Simulation summary

With r2SCAN, we obtain for PdGa2O3 (Cm) (remark: the magnetic order is undecided) a magnetization M of 0.02 Bohr magnetons per atom.
With r2SCAN, we obtain for Tm5ZrMnCo9Si2 (P3m1) (remark: 4f moments left out) a largest atom-resolved magnetic moment of 2.75 Bohr magnetons, a magnetic polarization J of 0.41 T, an absolute DOS spin polarization at EF of 5 % and an E(lowest non-FM order) − E(FM) of 8 meV per magnetic atom.
In experiments on ZnAl2Se4 (I-4), the density is 4.37 g/cm³ (direct experimental density, not x-ray). Calculations on ZnAl2Se4 (I41/a) with r2SCAN yield a ρ of 3.61 g/cc, a signed distance to the hull of all other phases (positive above) of 55 meV per atom and a cohesive energy Ec of 3.62 eV atom⁻¹.
With r2SCAN, we obtain for PtSi2O6 (P-3) a ρ of 4.35 g/cc, a signed distance to the hull of all other phases (positive above) of 48 meV per atom and a cohesive energy Ec of 5.74 eV atom⁻¹.
Calculations on La3Co2C3 (P21/c) with r2SCAN yield a V/N of 18.4 A^3/atom.
As measured, TeO3 (R-3c) has a formation enthalpy of -352 kJ/mol. Calculations on TeO3 (Im-3) with r2SCAN yield a formation energy per atom of -0.89 eV atom⁻¹.
In the lab, SbF3 (Ama2) shows a density of 4.379 g/cm³ (orthorhombic, 294 K) and a cohesive energy of 3.66 eV per atom (heats of formation). With r2SCAN, we obtain for SbF3 (Ama2) a ρ of 4.52 g/cc, a signed distance to the hull of all other phases (positive above) of -81 meV per atom and a cohesive energy Ec of 3.78 eV atom⁻¹.
Calculations on SrSc2O2 (I4/mmm) with r2SCAN yield a magnetization M of 0.00 Bohr magnetons per atom.
With r²SCAN+U, we obtain for MgFeInO4 (P21/m) a V/N of 11.8 A^3/atom.
With r²SCAN+rVV10, we obtain for a (011)-oriented Fe2Ge surface (Pbcm) a γ_surf of 1.54 J m⁻².
With r²SCAN+rVV10, we obtain for LaAuSe (Pnma) a formation energy per atom of -1.51 eV atom⁻¹.
Calculations on Cu2NiSiS4 (Fmm2) with r2SCAN yield a ρ of 4.08 g/cc, a signed distance to the hull of all other phases (positive above) of 11 meV per atom, a cohesive energy Ec of 4.15 eV atom⁻¹ and a Fermi-level density of states of 0.19 per eV per atom.